1. Ga2Al2SbP3 (space group P3m1): PET-OMAD-S (machine-learned potential) compression modulus 69 GPa
2. BaSrCd₂As₄O₁₄ (space group #1): MACE-MPA-0 (machine-learned potential) compression modulus 58 GPa